DFT results

cubic C (space group Fd-3m, No. 227), C primary knock-on atom (PKA), 4 C nearest neighbours, 184-atom supercell at 0 K, initial velocity ~3° from [110] and 37° from the vector to one of those neighbours, aimed to miss the C atom 2.5 Å ahead by 0.1 Å; r2SCAN molecular dynamics; peak kinetic energy of any non-PKA atom (42.8 eV recoil) 6.5 eV; peak kinetic energy of any non-PKA atom (51.4 eV recoil) 10.7 eV; peak kinetic energy of any non-PKA atom (56.3 eV recoil) 13.3 eV; peak kinetic energy of any non-PKA atom (61.6 eV recoil) 16.0 eV
cubic AsGa (space group F-43m, No. 216), As primary knock-on atom (PKA), PKA bonded to 4 Ga, 144-atom supercell, 0 K, recoil along [0.75 0.4 1], 54° from the direction to a bonded neighbor, impact parameter 1.3 Å relative to the As atom 3.8 Å ahead; r2SCAN molecular dynamics; peak kinetic energy of any non-PKA atom (15.7 eV recoil) 1.0 eV; peak kinetic energy of any non-PKA atom (17.2 eV recoil) 1.2 eV
cubic Ge (space group Fd-3m, No. 227), Ge primary knock-on atom (PKA), 4 Ge nearest neighbours, 144-atom supercell at 0 K, initial velocity ~3° from [-1-1-1] and 69° from the vector to one of those neighbours, aimed to miss the Ge atom 4.2 Å ahead by 2.1 Å; r2SCAN molecular dynamics; peak kinetic energy of any non-PKA atom (6.91 eV recoil) 1.8 eV; peak kinetic energy of any non-PKA atom (8.29 eV recoil) 2.5 eV; peak kinetic energy of any non-PKA atom (9.09 eV recoil) 2.6 eV; peak kinetic energy of any non-PKA atom (9.95 eV recoil) 0.2 eV
SiGe (space group F-43m), recoiling Si atom, bonded to 4 Ge, 144-atom cell at 0 K, kicked about 3° off [110], 38° from pointing at a bonded neighbour, on a line that passes 0.2 Å from the Si atom 3.9 Å ahead; r2SCAN molecular dynamics; peak kinetic energy of any non-PKA atom (18.8 eV recoil) 3.0 eV; peak kinetic energy of any non-PKA atom (20.6 eV recoil) 3.8 eV
SiC (space group F-43m), recoiling C atom, bonded to 4 Si, 184-atom cell at 0 K, kicked along [0.75 0.4 1], 54° from pointing at a bonded neighbour, on a line that passes 1.0 Å from the C atom 2.9 Å ahead; r2SCAN molecular dynamics; peak kinetic energy of any non-PKA atom (11.9 eV recoil) 2.3 eV; peak kinetic energy of any non-PKA atom (14.3 eV recoil) 2.5 eV; peak kinetic energy of any non-PKA atom (17.2 eV recoil) 1.4 eV; peak kinetic energy of any non-PKA atom (20.6 eV recoil) 1.3 eV; peak kinetic energy of any non-PKA atom (24.8 eV recoil) 2.0 eV; peak kinetic energy of any non-PKA atom (27.1 eV recoil) 2.8 eV
N<sub>4</sub>Si<sub>3</sub>, N primary knock-on atom (PKA), β-Si<sub>3</sub>N<sub>4</sub> lattice, site off the triad axes, 3-fold coordinated by Si, cell size 182 atoms, temperature 0 K, [-0.5 1 -0.5 -0.02] recoil aimed 62° off a bonded neighbour, N atom at a lateral offset of 0.0 Å and a forward distance of 4.8 Å; r2SCAN molecular dynamics; peak kinetic energy of any non-PKA atom (29.7 eV recoil) 8.7 eV
O<sub>2</sub>Si, O primary knock-on atom (PKA), low-quartz structure, supercell of 180 atoms at 0 K, struck atom bound to 2 Si and launched along [0.1 0.09 -0.19 1], 54° from the vector to one of them, Si at forward distance 1.0 Å and lateral offset 1.3 Å; r2SCAN molecular dynamics; peak kinetic energy of any non-PKA atom (11.9 eV recoil) 0.8 eV; peak kinetic energy of any non-PKA atom (14.3 eV recoil) 2.1 eV; peak kinetic energy of any non-PKA atom (15.7 eV recoil) 0.9 eV; peak kinetic energy of any non-PKA atom (17.2 eV recoil) 1.9 eV